Computed values

Q: What does LDA give for polar Pca2₁ HfO2 containing Ba on 3.12% of cation sites together with compensating O-site vacancies on 1.56% of O sites ((111) film at +2% biaxial strain, one quasi-random Hf31BaO63 cell) (remark: not checked against measurements)?
A: The theoretical electronic band gap (counting any defect levels) is 3.95 eV.